Simulation summary

r²SCAN gives BaCu₂S₃ (No. 71) a resistivity times mean free path along worst axis of 40.1 ×10⁻¹⁶ Ω m². r²SCAN gives NbVNi (No. 38) a shear modulus of 84.4 GPa, a Young's modulus of 223 GPa, a Poisson ratio of 0.32, a density of 8.10 g/cm³, a hydrostatic bulk modulus of 208 GPa and a universal anisotropy index of 0.05. r²SCAN predicts that Ba₂SrPoO₆ (No. 148) has a distance to the next valence band of 0.08 eV. r²SCAN+rVV10 gives CrSAt (No. 59) an energy above hull of 23 meV/atom, a density of 6.09 g/cm³ and a formation energy with spin-orbit coupling of -0.700 eV/atom. r²SCAN predicts that Y₄IrCu₃ (No. 25) has a unscreened plasma energy of free electrons of 3.47 eV, a least unscreened plasma energy over polarisations of 2.15 eV, a lowest plasmon of 12.50 eV, a plasmonic quality −ε1/ε2 at 633 nm of 0.39, a sunlight absorbed by an opaque piece of 39 % and a daylight through a 10 nm film of 32 %. r²SCAN+rVV10 gives RbIn₂NpI₆ (No. 146) a site moments (Np) of 3.85 μB. r²SCAN predicts that CuIn₃Ga₃Ge₂ (No. 189) has a volume of 20 Å³ per atom. r²SCAN gives ZrVCo₄ (No. 216) a colour CIELAB (L*) of 81, a colour CIELAB (a*) of 2, a colour CIELAB (b*) of -1 and a colour CIELAB (C*) of 3.